DFT results

At the rSCAN level, D022 NbAl3 shows an electronic density of states near the Fermi level (within about 0.2 eV) of 0.111 states/eV per atom.